HISS run on K2AlTlTe4 [I-42m, No. 121] finished: theoretical band gap = 1.69 eV
r2SCAN+rVV10 run on Ni2Se [Cmcm, No. 63] finished: theoretical band gap = 0.00 eV
r2SCAN+SOC run on CuAuSn [I4/mmm, No. 139], +1% biaxial strain in the (001) plane finished: theoretical band gap = 0.00 eV
HSE run on La2GaTe [Cmcm, No. 63] finished: theoretical band gap = 0.00 eV
HSE run on ordered BaSe0.75Te0.25 [Pmmm, No. 47], on the lattice of Pb4Se3Te finished: theoretical band gap = 1.99 eV
mBEEF run on CoCu2In2 [P3m1, No. 156], at 16 GPa finished: theoretical band gap = 0.00 eV
HSE run on CsRbLiInH6 [P3m1, No. 156], -1.6% biaxial strain in the (0001) plane finished: theoretical band gap = 2.67 eV
HSE06@PBE run on NaNCO [R3m] finished: theoretical band gap = 5.95 eV
r²SCAN run on ordered Cd0.75Hg0.25Te [R3m, No. 160] finished: theoretical band gap = 0.53 eV [measured: Cd0.75Hg0.25Te (alloy, F-43m): optical gap 1.15 eV (film, electrodeposited as x = 0.72, annealed at 300 C with Hg loss, optical absorption)]
optPBE-vdW run on RhPt5 [C2/m], +3.6% uniaxial strain along [100], other dimensions held finished: theoretical band gap = 0.00 eV
HSE run on TiGa [Cmcm] finished: theoretical band gap = 0.00 eV
HISS run on NaLiTe [Pnma, No. 62] finished: theoretical band gap = 3.60 eV
DFT-LDA run on AsSeBr [P21/m, No. 11] finished: theoretical band gap = 0.95 eV
DSH run on HfSn2GeO8 [Cmm2, No. 35] finished: theoretical band gap = 4.92 eV
HISS run on Mg2YCo2 [I4/mmm, No. 139] (remark: doubtful: it relaxed to a cell whose proportions differ from the given one's by over 8%) finished: theoretical band gap = 0.00 eV
optB88-vdW run on ordered Mg0.6Zn0.4Se [I-4m2, No. 119], +2% uniaxial strain along [110] finished: theoretical band gap = 1.97 eV
TPSS run on Na2TlPO4 [I-42m, No. 121] finished: theoretical band gap = 3.66 eV
WC run on Sc2S3 [R-3c, No. 167], +1.6% biaxial strain in the (11-20) plane finished: theoretical band gap = 1.43 eV [measured: unstrained Sc2S3 (Fddd): band gap 2.78 eV]
GGA-PBEsol run on Hf3ZrTi2Au3Cu3 [Cmm2], +2.4% uniaxial strain along [001] finished: theoretical band gap = 0.00 eV
SOGGA run on In2Ga3NAs4 [R3m, No. 160] finished: theoretical band gap = 0.00 eV
HSE run on ordered In0.25Ga0.75P0.75As0.25 [Cm, No. 8] finished: theoretical band gap = 1.80 eV
HSE run on ZrAlN2 [I41/amd, No. 141], on the lattice of NbAlN2 finished: theoretical band gap = 0.00 eV
HSE run on ordered AgInSe0.5S1.5 [Pm, No. 6] (remark: doubtful) finished: theoretical band gap = 0.26 eV
HSE run on ordered Mo0.25W0.75O3 [Pm, No. 6] finished: theoretical band gap = 2.60 eV